Computed values

* Mg2ZnAl (P1): r²SCAN density of states within about 0.4 eV of the Fermi energy 0.311 states/eV per atom, energy difference ΔE with respect to the Amm2 ordered configuration -2.069 meV per atom